First-principles data

3C-SiC (F-43m), point defect As_i, net charge: +1, number of unpaired electrons: 2 by r²SCAN + T-matrix (remark: not checked against measurements; the defect's scattering is probably a little low; a weak resonance can come from the cell's size; leaves out scattering by the defect's spin or reorientation) → resonant phonon-scattering frequency 4.8 THz
beta-Si3N4 (P63/m), Zr on Si's site, neutral by PBEsol (partly with r²SCAN force constants) + T-matrix (remark: not checked against measurements; this method makes the pure crystal's conductivity far too high) → resonant phonon-scattering frequency 3.6 THz
diamond (C), point defect Br_C, defect charge of +1 by r²SCAN + T-matrix (remark: not checked against measurements) → resonant phonon-scattering frequency 7.6 THz
α-GaN, point defect Be_Ga, defect charge of -1 by r²SCAN + T-matrix (remark: not checked against measurements; the defect's scattering is probably a little low; a weak resonance can come from the cell's size) → resonant phonon-scattering frequency 7.8 THz
zinc-blende BP (F-43m), point defect Ti_B, defect charge +1, Ti relaxes away from the ideal site by PBEsol (partly with r²SCAN force constants) + T-matrix (remark: not checked against measurements; from a small supercell, whose images affect the defect strongly) → resonant phonon-scattering frequency 4.8 THz
wurtzite AlN (P6_3mc), point defect Cl_N, defect charge of +2 by PBEsol (partly with r²SCAN force constants) + T-matrix (remark: not checked against measurements; the defect's scattering is probably a little low; a weak resonance can come from the cell's size) → resonant phonon-scattering frequency 4.8 THz
cubic InP (F-43m), point defect Al_In, neutral charge state by HSE06 (partly with r²SCAN force constants) + T-matrix (remark: not checked against measurements) → resonant phonon-scattering frequency 3.2 THz
cubic BN (F-43m), point defect F_i, defect charge of -1 by HSE06 (partly with r²SCAN force constants) + T-matrix (remark: not checked against measurements; the defect's scattering is probably a little low; a weak resonance can come from the cell's size) → resonant phonon-scattering frequency 8.1 THz
diamond cubic Si (Fd-3m), interstitial F, charge -1 by HSE06 (partly with r²SCAN force constants) + T-matrix (remark: not checked against measurements) → resonant phonon-scattering frequency 2.9 THz
MgO (Fm-3m), interstitial Ni, neutral by PBEsol (partly with r²SCAN force constants) + T-matrix (remark: not checked against measurements; rough, as an atom is too loosely held to be harmonic) → resonant phonon-scattering frequency 1.3 THz